pyrochlore Y2Hf2O7 was studied in PW91, where its calculated band gap E_g equals 3.31 eV. Within r2SCAN+D3(BJ), the NaAuSe(11-20) surface (P6_3/mmc, hexagonal) (6.6 Å thin film) is found to have an ionization potential (IP) of 5.34 eV. Within GGA-PBE, TiNbCo4 (F-43m, cubic) is found to have a D(E) averaged from about 0.4 eV below to about 0.4 eV above E_F of 1.527 states/eV per atom, a spin polarisation in the vicinity of the Fermi level of -11.28 % and a largest local spin magnetic moment μ_spin of 0.431 μB. A (11-20) film of SrSi2 (about 10 Å thick, with Ca for the outermost Sr) was studied in GGA-PBE, where its workfunction equals 3.95 eV. Within PBE+D3(BJ), YCI (C2/m, monoclinic) is found to have an avg. interlayer spacing of 10.36 Å. the PtCu2Al2(001) surface (C2/m, monoclinic) (13.4 Å thin film) was studied in GGA-PBE, where its surface energy γ equals 1.44 J m⁻². A Ga_Si center (site 7 of 8) in Si4GeC (Pm, monoclinic) (1-in-24 replacement) was studied in GGA-PBE (remark: doubtful), where its D(E) averaged from about 0.4 eV below to about 0.4 eV above E_F equals 0.175 states/eV per atom. CsKMnH6 (F-43m) was studied in GGA-PBEsol, where its average electron effective mass equals 2.91 m_0. Within r2SCAN meta-GGA, a neutral Va_Ga center (next to 4 P) in In2Ga4P3Sb3 (Pmm2, orthorhombic) (24 atoms per supercell, pure elements as reference) is found to have a defect formation energy of 3.74 eV. A Cl_S center (3-fold site) in Mo6SnS8 Chevrel phase (1-in-16 replacement) was studied in r2SCAN meta-GGA, where its ΔE_sub equals -0.45 eV. Within rev-vdW-DF2, ordered PtSi0.5Ge0.5 (Pmc2_1, orthorhombic) is found to have a calculated band gap E_g of 0.00 eV. Within GGA-PBEsol, the PtCuAl4(11-20) surface (R-3m, rhombohedral) (6.2 Å thin film) is found to have a surface energy γ of 1.48 J m⁻². Within PET-OMAD-S (machine-learned potential), HfNb2C3 (C2/m, monoclinic) is found to have a mean atomic volume of 11.4 Å3/atom. A Mg_Al center in In2GaAlO6 (R3, rhombohedral) (1-in-4 replacement) was studied in GGA-PBE, where its ΔE_sub equals 2.80 eV. Within GLLB-SC, the (010) surface of Zn3STe2 (Cm) (18.9 Å film) is found to have a calculated smallest valence-to-conduction band gap at the same k-point of 1.995 eV. A Cd_Ga center (next to 1 As and 3 Sb) in CuPt-ordered GaAs0.5Sb0.5 (R3m, rhombohedral) (1-in-14 replacement) was studied in GGA-PBE, where its D(E) averaged from about 0.4 eV below to about 0.4 eV above E_F equals 0.139 states/eV per atom.